Simulation summary

Crystal & Symmetry & Case & Method & Remark & Result \\
\hline
hafnium-doped wurtzite Al$_{0.67}$Sc$_{0.33}$N (6.25% of the cation sites) with 2.08% compensating cation vacancies & - & stress-free, one quasi-random Al28Sc16Hf3N48 cell, single domain & hybrid DFT (HSE06) & not checked against measurements & e$_{33}$ 2.70 C m⁻²; e$_{31}$ -0.65 C m⁻²; e$_{15}$ -0.19 C m⁻²; clamped-film piezoelectric coefficient e$_{31}$,f -2.53 C m⁻² \\
CH$_{2}$CH$_{2}$CH$_{2}$CHCH ring adsorbed on Mo(110) & - & - & rev-vdW-DF2 & this method missed its lab check on binding energies & Gibbs free energy change on adsorption (harmonic) at 200 °C and 10 Pa -0.54 eV; Gibbs free energy change on adsorption (harmonic) at 300 °C and 10 Pa -0.27 eV; Gibbs free energy change on adsorption (harmonic) at 400 °C and 10 Pa 0.01 eV \\
monoclinic HfO2 & P21/c & S on O's site, charge -1, spin 1/2, on the O site with 3 Hf at a mean 2.08 Å, about C1 symmetry, nucleus: Hf with 7 O at 2.06 to 2.27 Å, 3.13 Å from the atom with the most spin & hybrid DFT (HSE06) & hardly checked against measurements for such a metal; the orbital term is left out, and may be large; the isotropic part lacks core polarization & ¹⁷⁷Hf HFC principal value A$_{ii}$ (lowest in magnitude) -10.4 MHz; ¹⁷⁷Hf A-tensor eigenvalue of intermediate magnitude -26.2 MHz; principal component of A(¹⁷⁷Hf) with the largest absolute value -30.7 MHz \\
one Zr atom on free-standing pristine monolayer 1H-MoTe2 & - & where it lands, in a periodic sheet of 63 atoms & r2SCAN+rVV10 & - & HOMO energy relative to the vacuum level on the atom's side -3.78 eV; LUMO energy referenced to vacuum at the atom-bearing face -3.48 eV \\
4H-carborundum & P6$_{3}$mc & substitutional Co on the Si site (Co$_{\mathrm{Si}}$), on the hexagonal site of Si, net spin 3 μB at charge 0 and 4 μB at charge -1, in a metastable form at charge 0 & DFT (r2SCAN) & the spin is unsure; a lower electronic state was found; such energies were too low in their lab check & vertical emission energy for radiative electron capture at charge state 0 1.49 eV; vertical optical transition energy for electron ionization at q = -1 2.06 eV; photon energy of vertical emission on hole capture at charge -1, if radiative 0.55 eV; vertical hole photoionization energy of the defect in charge state 0 1.12 eV \\
(Gd, Si)-codoped HfO$_{2}$ in the antipolar Pbca structure (6.25% and 3.12% cation substitution, respectively, with compensating vacancies at 1.56% of O sites) & - & stress-free, one quasi-random Hf29Gd2SiO63 cell & DFT (PBEsol) & not checked against measurements & shortest edge length of the pseudo-cubic unit cell 5.015 angstrom; intermediate pseudo-cubic cell parameter 5.068 angstrom; longest pseudocubic lattice constant 5.218 angstrom \\
polar orthorhombic (Pca21) HfO2 with B on 6.25% of the cation sites and compensating vacancies on 1.56% of the O sites & - & stress-free, one quasi-random Hf30B2O63 cell & r2SCAN+rVV10 & not checked against measurements & calculated bandgap energy (counting any defect levels) 4.39 eV \\
clean (0001) facet of Ru & - & HfCl4 adsorbed on a full inhibitor layer of ethanol (bound by EtOH → C2H5O* + ½ H2; 5.7 per nm²), 1.57 nm² cell & r2SCAN+rVV10 & it binds more strongly between the inhibitors & nearest-neighbor distance from the molecule's Hf to inhibitor H 2.91 angstrom; height of the precursor Hf atom above the topmost heavy atom of the undisturbed layer 2.7 angstrom; net charge of the adsorbed molecule by Bader charge analysis 0.00 e \\
LaPt intermetallic & Cmcm & - & r2SCAN+SOC & not checked against measurements & electron-phonon coupling constant λ 0.460; a-axis transport EPC constant 0.455; transport electron-phonon coupling constant λ$_{tr}$ along b 0.442; λ$_{tr}$ along the c axis 0.431; logarithmically averaged phonon energy ħω_log 8.49 meV \\
reduced-density amorphous InGaZnO$_{4}$ (ρ = 4.75 g cm⁻³) & - & In atom (neighbours O at 2.08, 2.09 and 2.16 Å; nearest metal Ga at 3.32 Å; 2.11 Å from the defect) with the most spin in its sphere at an O vacancy (charge +1; the missing O was bonded to 2 In and 1 Zn; nearest metals In at 2.1 Å, Zn at 2.5 Å, In at 2.5 Å, Ga at 3.1 Å and Ga at 3.6 Å) & LAK on r2SCAN geometries & not checked against measurements; a learned potential made the glass; the isotropic part lacks core polarization; this form is never the stable one in HSE06 & isotropic hyperfine constant A$_{iso}$ of ¹¹⁵In 5085 MHz; principal value of A(¹¹⁵In) with the smallest magnitude 4990 MHz; ¹¹⁵In A-tensor principal value (middle by absolute value) 4992 MHz; strongest principal hyperfine coupling to the indium-115 nucleus 5272 MHz \\
pseudomorphic Ti on Au(100) & - & - & DFT (PBEsol) & the same calculation in r2SCAN+rVV10 missed its lab check on wetting & film growth energy per atom for ML 1 with unstrained bulk metal as the reference (negative sign = wetting) 0.19 eV; differential formation energy per atom of monolayer 2 (reference: unstrained bulk metal) -0.56 eV; differential formation energy per atom of monolayer 3 (reference: unstrained bulk metal) 0.12 eV; surface energy change Δγ at 1 ML, with the film metal referenced to its bulk 0.37 J/m²; per-atom atomization energy of the first adsorbed monolayer, to free atoms and the bare substrate 5.63 eV; energy of the substrate-capped first monolayer relative to the uncapped overlayer, per film atom -1.32 eV \\
bare α-Al2O3(0001) & - & C atom (bonded to 2 H, C and Zn, and to Al of the surface; C-C 1.54 Å, C-Zn 2.02 Å, C-surface Al 2.31 Å) of intact adsorbed ZnEt2, coverage 0.73 per nm² & PBEsol ΔSCF on r2SCAN+rVV10 geometries & its lab check passed, but had no case like this; at best metastable, as a reacted form is lower & binding energy E$_{b}$ of the carbon 1s level with respect to the vacuum level of the surface without adsorbates (calibrated to one measured line) 290.17 eV \\